DFT results

* the reaction CH2N* → HCN* + H* on Si-terminated Mo3Si(110) precovered with 11.8 N per nm², 1.35 nm² cell: rev-vdW-DF2 (remark: the layer has a lower arrangement that the search missed; the surface itself rearranges; the layer rearranges into a lower form than its reference; may include a further rebuilding of the surface) C-H distance in the transition state (breaking bond) 1.95 Å, magnitude of the transition state's imaginary frequency (rigid slab) 208 cm-1, net Bader charge on the adsorbate in the transition state -0.78 e, zero-point correction to the forward barrier -0.16 eV
* clean (110) surface of GaAs, reaction PH3(g) → PH2* + H* (dissociative adsorption; PH2 goes to the Ga atom and H to the P atom) at two bonded surface atoms (bare Ga and bare P), cell cross-section 1.35 nm² parallel to the surface: transition-state theory on HSE06-D3(BJ)//r²SCAN+rVV10 (remark: r2SCAN+rVV10 missed its lab check on barriers) log10 of the rate of crossing the barrier in s⁻¹ (from the gas at 1 Torr, per free site, 400 °C) 0.2, log10 of the rate of crossing the barrier in s⁻¹ (from the gas at 1 Torr, per free site, 550 °C) 0.7, log10 of the rate of crossing the barrier in s⁻¹ (from the gas at 1 Torr, per free site, 700 °C) 1.0, log10 of the rate constant of crossing the barrier in s⁻¹ (from the adsorbed state, 400 °C) 3.5, log10 of the rate constant of crossing the barrier in s⁻¹ (from the adsorbed state, 550 °C) 5.2, log10 of the rate constant of crossing the barrier in s⁻¹ (from the adsorbed state, 700 °C) 6.3
* α-Al2O3(0001) bearing 15.3 bridging OH per nm² (hydroxylated), reaction O-H* + Ti(OMe)4 → O-Ti(OMe)3* + MeOH (first ligand exchange), calculated in a cell of 1.37 square nanometers: HSE06-D3(BJ)//r²SCAN+rVV10 theoretical gap of the thin slab with its surface states (before the step) 5.65 eV, highest occupied level of the slab (before the step, relative to vacuum) -6.32 eV, lowest unoccupied level of the slab (before the step, relative to vacuum) -0.67 eV, theoretical gap of the thin slab with its surface states (at the transition state) 5.16 eV, theoretical gap of the thin slab with its surface states (after the step, with any gaseous product gone) 5.56 eV, highest occupied level of the slab (after the step, with any gaseous product gone, relative to vacuum) -6.72 eV
* the gas-phase ligand exchange ZrF4 + BCl3 → ZrClF3 + BCl2F: PBE0-D3(BJ)//ωB97X-D3(BJ) (remark: not checked against measurements) transition-state enthalpy at 298 K (relative to the separated reactants, singlet path, step 2 of 2) -37.4 kJ/mol
* COOH on CH2CHCH2/Rh(211) at a precoverage of 2.8 CH2CHCH2/nm², 1.07 nm² of surface per periodic cell: RPBE//rev-vdW-DF2 (remark: the same calculation in rev-vdW-DF2 missed its lab check on clean surfaces) formation energy (against H2O(g), CH4(g) and H2(g)) 2.23 eV, change in adsorption energy from the clean surface (positive if weaker) 0.54 eV
* amorphous Si2N2O surface with 1.7 NH2/nm², 3.4 OH/nm² and 3.4 NH/nm², etch step (*NH)2(*O)Si(OH) + HF(g) + H2O(g) → (*NH)2SiF(OH) + *OH + H2O(g) (HF breaking the Si-O back bond, with H2O as the proton's relay), 1.18 nm² slab cell, reaction at the Si with starting bonds of 1.62 and 1.66 Å to O and 1.70 and 1.73 Å to N, of which the 1.66 Å one is cleaved: rev-vdW-DF2//r²SCAN+rVV10 (remark: not checked against measurements; its edge-sharing tetrahedra may be unusually reactive; one patch of a glass that a learned potential made; one site of one small amorphous model; the surface is metastable, as it has a lower form) reaction energy (from the separated reactants to the separated products) -0.76 eV, reaction energy (from the separated reactants to the adsorbed products, before desorption) -1.32 eV, desorption energy of the gaseous product 0.55 eV
* orthorhombic molybdenum mononitride (space group Pnma, orthorhombic), Au interstitial (Au_i): optB86b-vdW on r²SCAN geometries (remark: not checked against measurements; the perfect host can distort, which makes this less sure; it pushes an atom of N off its site) solution energy (against bulk Au) 9.00 eV
* SiBr3 adsorbed on the (110) facet of tetragonal-phase MoSi2 terminated by molybdenum and silicon: optB88-vdW//rev-vdW-DF2 (remark: the same calculation in rev-vdW-DF2 missed its lab check) formation energy (against HBr(g), SiH4(g) and H2(g)) -4.52 eV
* bare NiO(100), ligand transfer O* + Hacac → O-H* + acac*, which hands acac to a top Ni atom (originally bonded to 5 O), 1.38 nm² cell: r²SCAN+rVV10 (remark: not checked against measurements; no saddle was found; the barrier from the intact adsorbed state is unknown) activation barrier (from the start of the path) 0.00 eV
* Ge diffusion along the (10-11)[1-210] symmetric tilt grain boundary in hcp Ru: RPBE (remark: the same calculation in r2SCAN missed its lab check) energy of the substitutional Ge above the most stable state of Ge there 0.00 eV, energy of the pair of substitutional Ge and a vacancy on Ru sites above the most stable state of Ge there 1.67 eV
* the aqueous cleavage of the Si-H bond of Si(GeH3)3-H (a cluster model of SiGe) by water (helped by NH3), 3 further explicit waters, etchant at 1 mol/L, associative path: LC-ωPBE-D3(BJ)/SMD//B3LYP-D4 (remark: this method missed its lab check) Gibbs energy barrier at 25 °C (largest rise from the reactants or any minimum reached first) 105.9 kJ/mol, log10 of the Eyring rate per bond in s⁻¹ (25 °C, 1 mol/L of etchant) -5.8
* an S vacancy with added F near the interface of amorphous HfO2 on monolayer MoS2, 1.5 Å into the monolayer MoS2 from interface 1: r²SCAN+rVV10 (remark: one site in one model; not checked against measurements) passivation reaction energy (negative if exothermic) exchanging atoms with F2 molecules (Fermi level at mid-gap of monolayer MoS2) -3.96 eV, passivation reaction energy (negative if exothermic) from HF, releasing 1/2 H2 (Fermi level at mid-gap of monolayer MoS2) -1.15 eV
* amorphous InZnO_x (In/Zn = 2/1), O atom (bonded to 2 In and 1 Zn; 3.50 Å from the defect) at an O vacancy (charge +2; the missing O was bonded to 4 In; nearest metals In at 2.4 Å, In at 2.5 Å, In at 2.5 Å, In at 2.7 Å and Zn at 3.5 Å): HSE06 on r²SCAN geometries (remark: such values missed their lab check; a learned potential made the glass) quadrupole coupling C_Q of ¹⁷O 5.31 MHz
* cubic iridium (space group Fm-3m, cubic), complex of substitutional Ru_Ir with off-centre O_Ir, cell with 108 lattice sites, actual separation 4.30 Å, nominal site separation 4.72 Å, 1 bridging host atom, O 3-fold coordinated to Ir: PBEsol on rescaled r²SCAN geometries (remark: the same calculation in r2SCAN missed its lab check on indium's pairs in Cu and Ag; may include binding to the vacancy beside O) binding energy (positive if they attract) 0.023 eV
* single Al adatom at a B-type step on Al(111) with Co in every other edge site: transition-state theory on PBEsol (remark: the same calculation in r2SCAN+rVV10 missed its lab check on barriers; the adatom is metastable, as it's lower once it enters or rearranges the surface; the clean slab's structure differs between functionals; the added element's arrangement is assumed; the prefactor is assumed, and may be tenfold off; only a scale, as the barrier is under 3 kT) rate per path of descending the step by exchange (25 °C) 8.4e+11 s⁻¹, rate per path of descending the step by exchange (100 °C) 1.2e+12 s⁻¹, rate per path of descending the step by exchange (250 °C) 1.9e+12 s⁻¹, rate per path of descending the step by exchange (400 °C) 2.4e+12 s⁻¹
* α-quartz silica, substitutional P impurity at the O site (P_O): r²SCAN (remark: this charge state isn't settled) Bader charge of the P atom (defect charge +4) 1.57 e
* (Ca, Hf) co-doped layered hexagonal Al0.67Sc0.33N with 8.33% Ca and 8.33% Hf on the cation sites, layers held flat, σ = 0, single SQS configuration, Al24Sc16Hf4Ca4N48: r²SCAN (remark: the same calculation in HSE06 missed its lab check) theoretical band gap (counting any defect levels) 1.48 eV
* cubic calcium fluoride, Ti–vacancy complex (Ti_Ca–V_Ca), lowest-energy structure on the migration pathway: HSE (remark: a rival form or path lies close; not checked against measurements) lowest principal value of the elastic dipole (positive if it expands the crystal) (charge 0) 2.0 eV, middle principal value of the elastic dipole (positive if it expands the crystal) (charge 0) 3.7 eV, highest principal value of the elastic dipole (positive if it expands the crystal) (charge 0) 7.1 eV
* Si vacancy with added 3 H near the interface of Si4O5N2 on Si(001), 1.0 angstroms inside the silicon from interface 1: HSE (remark: one site in one model; this method missed its lab check) isotropic Si-29 hyperfine coupling of the atom with the most spin (charge state +2) -213.6 MHz
* zinc-blende SiGe, Co interstitial (Co_i), an ordered alloy, charge 0, spin 3/2, about Td symmetry, nucleus: Si with 4 Ge at 2.40 Å, 7.21 Å from the atom with the most spin, mean of 4 alike: HSE (remark: the isotropic part lacks core polarization) principal ²⁹Si hyperfine value (smallest in size) -3.13 MHz, principal ²⁹Si hyperfine value (middle in size) -3.13 MHz, principal ²⁹Si hyperfine value (largest in size) -3.30 MHz
* clean β-Si3N4(0001) slab, F atom (in C2F2; bonded to C; F-C 1.34 Å) of reacted hexafluorobutadiene (split into C2F3 (on N and Si), C2F2 (on N and Si) and F (on Si)), θ = 0.67 nm⁻²: HSE06 ΔSCF on r²SCAN+rVV10 geometries (remark: its lab check passed, but had no case like this; the surface is metastable, as it has a lower form; other products may be lower) core-level F 1s binding energy (from the vacuum level of the adsorbate-free surface, calibrated to one measured line) 692.41 eV
* cluster of 6 iron atoms on adsorbate-free CoSi2(111) whose surface is a Si-Co-Si trilayer, lowest-energy isomer identified, without surface reaction: RPBE (remark: the same calculation in r2SCAN+rVV10 missed its lab check; the flat form isn't level) binding energy per atom against isolated adatoms (positive if bound) -0.69 eV, energy to detach one atom as an isolated adatom -0.61 eV, energy per atom relative to the bulk metal 0.13 eV, binding energy per atom against free atoms (positive if bound) 4.14 eV, energy to split into adsorbed clusters of 4 and 2 atoms -0.52 eV, energy to split into adsorbed clusters of 3 and 3 atoms -0.72 eV
* tetragonal tungsten disilicide (space group I4/mmm, tetragonal), Nb interstitial migration: r²SCAN (remark: not checked against measurements; may not be converged with the cell's size) solution energy at the highest saddle (against bulk Nb) 9.76 eV
* vacancy on an As site with N incorporated, near the interface of Al2O3 on GaAs(001) with Ga termination, d = 1.7 Å into GaAs, measured from interface 1 (Al2O3 on the upper, cation-terminated (001) face of GaAs): HISS (remark: one site in one model; the defect moves or rebonds away from this site; includes a wider rearrangement of the stack; a lower state of another sort isn't counted; not checked against measurements) binding energy (positive if bound) relative to a free N atom (Fermi level at the VBM of GaAs) 4.61 eV, binding energy (positive if bound) relative to a free N atom (Fermi level at mid-gap of GaAs) 5.42 eV
* initially bare Pd(111), after adsorbing 3.8 O per nm², removal of one surface atom as PdO(g), 0.79 nm² cell: rev-vdW-DF2//r²SCAN+rVV10 (remark: not checked against measurements; an upper bound; its electronic state is in doubt; r2SCAN+rVV10's magnetism here may be an artefact) removal energy (at the easiest site found, with any ligands taken from the surface) 5.77 eV
* bare Si(100), with buckled dimers (p(2×2)), C atom (in C5H5; bonded to H and 2 C; C-C 1.42 Å) of the adsorbed product of the step MgCp2 → Mg(C5H5)* + C5H5*, coverage 0.85 per nm²: r²SCAN on r²SCAN+rVV10 geometries (remark: the product may have lower forms; less sure, as electrons probably drifted into a level that the hole pulls down) Bader charge of C (with the core hole, counting its charge) -1.18 e, adsorbate's gain of Bader electrons with the core hole (which overstates the charge transfer) 0.57
* 2H-aluminum nitride, Mg–Zr complex (Mg_Al–Zr_Al), charge +1, spin 1/2, about Cs symmetry, nucleus: N with 3 Al at 1.91 Å and 1 Mg at 2.18 Å, with the most spin: HSE net p spin on the atom (in its PAW sphere) 0.431 electrons
* hexagonal tantalum diboride (space group P6/mmm, hexagonal), fluorine trapped by the boron vacancy: PBEsol on rescaled r²SCAN geometries (remark: not checked against measurements; the real crystal is probably full of vacancies, unlike this ideal one) log10 of the vacancies per host atom needed to trap half of the F (100 °C) -26.3, log10 of the vacancies per host atom needed to trap half of the F (400 °C) -14.9, log10 of the vacancies per host atom needed to trap half of the F (800 °C) -9.6
* monoclinic HfO2 (space group P21/c), Mg on Hf's site next to S on O's site, charge -1, spin 1/2, on the O site with 3 Hf at a mean 2.08 Å, about C1 symmetry, nucleus: S with 1 O at 2.31 Å, 1 Mg at 2.36 Å and 3 Hf at 2.47 to 2.88 Å, part of the defect and with the most spin: DD-PBE0 on HSE06 geometries (remark: this charge is never the stable one; the isotropic part lacks core polarization) isotropic ³³S hyperfine coupling a 62.4 MHz, axial ³³S hyperfine coupling b (A∥ = a + 2b) 50.0 MHz
* initially clean TiN(100) after adsorption of 8.4 S atoms per nm², reaction H2S(g) → S(surface) + H2(g), simulation cell with a 0.71 nm² cross-section parallel to the surface: rev-vdW-DF2//r²SCAN+rVV10 (remark: not checked against measurements; a rebuilt layer, which a real surface needn't reach; the slab may be too thin) mean reaction energy (from zero up to this coverage) -0.38 eV
* a C dangling bond (backed by three Si) near the interface of SiO2 on the polar faces of 4H-SiC (model 4), 0.7 Å into the 4H-SiC from interface 2, the C face, (000-1), of 4H-SiC against SiO2, total charge 0, reaction: C• + H2 → C-H + H: r²SCAN (remark: one path at one site in one model; the same calculation in HSE06 missed its lab check) energy of the initial state relative to the neutral dangling bond alone and H2 in the gas 0.01 eV, energy of the transition state relative to the neutral dangling bond alone and H2 in the gas 0.42 eV, energy of the final state relative to the neutral dangling bond alone and H2 in the gas 0.18 eV, reaction energy from separated reactants to separated products 0.26 eV
* amorphous Ga-Zn oxide (Ga:Zn = 1:1), 36 Zn atoms, defect-free, quenched sample 7: HSE06 on r²SCAN geometries (remark: such values missed their lab check; a learned potential made the glass) mean size of the quadrupole coupling C_Q of ⁶⁷Zn (over all) 22.6 MHz, mean size of the quadrupole coupling C_Q of ⁶⁷Zn (over the 30 bonded to 4 O) 23.6 MHz, mean size of the quadrupole coupling C_Q of ⁶⁷Zn (over the 6 bonded to 5 O) 18.0 MHz